First-principles data

We ran r²SCAN on hexagonal Sc6NiP2 [P-62m] and found that its ε″ (interband, 0.5 eV) is 31, its ε″ (interband, 0.75 eV) is 28, its ε″ (interband, 1 eV) is 27, its ε″ (interband, 1.25 eV) is 21, its ε″ (interband, 1.5 eV) is 23 and its ε″ (interband, 2 eV) is 11. We ran r²SCAN on tetragonal YAu8 [I4/mmm] and found that its ρλ along the worst axis is 16.9 ×10⁻¹⁶ Ω m². We ran r²SCAN on InAsO4 [Cmcm] and found that its NN As–O separation is 1.66 angstrom and its NN In–O separation is 2.09 angstrom. When Tb3Ga5O12 [Ia-3d] is calculated with r²SCAN, the formation energy per atom is -2.83 eV atom⁻¹.